Si5H4 (Imma); r2SCAN+rVV10; density-of-states mass of the electrons 1.05 mₑ; electron mass in the lightest direction 0.12 mₑ; electrons' distance to the next band at their edge 0.42 eV; density-of-states mass of the holes 0.85 mₑ; hole mass in the lightest direction 0.14 mₑ; holes' distance to the next band at their edge 0.31 eV
Li3AuS2 (Ibam); r2SCAN+D4; density-of-states mass of the electrons 0.62 mₑ; electrons' least distance to the next band, among the states near their edge 0.59 eV; electron mass in the lightest direction 0.38 mₑ; electron mass in the heaviest direction 0.48 mₑ; electrons' distance to the next band at their edge 0.75 eV; density-of-states mass of the holes 0.72 mₑ
LiTaN2 (R-3m); r²SCAN; density-of-states mass of the electrons 1.47 mₑ; electron mass in the lightest direction 0.49 mₑ; electron mass in the heaviest direction 0.83 mₑ; electrons' distance to the next band at their edge 3.30 eV; density-of-states mass of the holes 3.62 mₑ; hole mass in the lightest direction 0.81 mₑ
Ca3SbN (Pm-3m); r²SCAN; density-of-states mass of the electrons 0.53 mₑ; electron mass in the lightest direction 0.29 mₑ; electron mass in the heaviest direction 0.29 mₑ; electrons' distance to the next band at their edge 0.00 eV; density-of-states mass of the holes 0.61 mₑ; hole mass in the lightest direction 0.32 mₑ
Li2ThN2 (P-3); r²SCAN; density-of-states mass of the electrons 3.67 mₑ; electron mass in the lightest direction 1.44 mₑ; electron mass in the heaviest direction 1.59 mₑ; electrons' distance to the next band at their edge 0.05 eV; density-of-states mass of the holes 1.05 mₑ; hole mass in the lightest direction 0.97 mₑ
HfSeS2 (Pm); r2SCAN+D4; density-of-states mass of the electrons 1.52 mₑ; electrons' least distance to the next band, among the states near their edge 0.20 eV; electron mass in the lightest direction 0.14 mₑ; electron mass in the heaviest direction 15.72 mₑ; electrons' distance to the next band at their edge 0.26 eV; density-of-states mass of the holes 2.24 mₑ
BaBiBS4 (C2/m); r²SCAN; density-of-states mass of the electrons 4.79 mₑ; electron mass in the lightest direction 0.21 mₑ; electron mass in the heaviest direction 35.77 mₑ; electrons' distance to the next band at their edge 0.14 eV; density-of-states mass of the holes 1.46 mₑ; hole mass in the lightest direction 0.56 mₑ
TlSbS2 (thallium antimony disulfide) (P21/c); r2SCAN+rVV10; density-of-states mass of the electrons 1.23 mₑ; electron mass in the lightest direction 0.26 mₑ; electron mass in the heaviest direction 0.59 mₑ; electrons' distance to the next band at their edge 0.04 eV; density-of-states mass of the holes 0.54 mₑ; hole mass in the lightest direction 0.25 mₑ
Sr2PbSe3 (P-3m1); r2SCAN+rVV10; density-of-states mass of the electrons 0.33 mₑ; electron mass in the lightest direction 0.23 mₑ; electron mass in the heaviest direction 0.90 mₑ; electrons' distance to the next band at their edge 1.38 eV; density-of-states mass of the holes 0.54 mₑ; hole mass in the lightest direction 0.44 mₑ
PtSnS (Pca21); r2SCAN+rVV10; density-of-states mass of the electrons 0.62 mₑ; electron mass in the lightest direction 0.20 mₑ; electron mass in the heaviest direction 0.33 mₑ; electrons' distance to the next band at their edge 0.64 eV; density-of-states mass of the holes 1.83 mₑ; hole mass in the lightest direction 0.31 mₑ
AgFeSe2 (Pna21); r2SCAN+rVV10; density-of-states mass of the electrons 6.58 mₑ; electron mass in the lightest direction 2.49 mₑ; electron mass in the heaviest direction 7.37 mₑ; electrons' distance to the next band at their edge 0.02 eV; density-of-states mass of the holes 0.61 mₑ; hole mass in the lightest direction 0.41 mₑ
ThTeO5 (Immm); r²SCAN; density-of-states mass of the electrons 0.43 mₑ; electron mass in the lightest direction 0.35 mₑ; electron mass in the heaviest direction 0.50 mₑ; electrons' distance to the next band at their edge 3.02 eV; density-of-states mass of the holes 6.25 mₑ; hole mass in the lightest direction 2.02 mₑ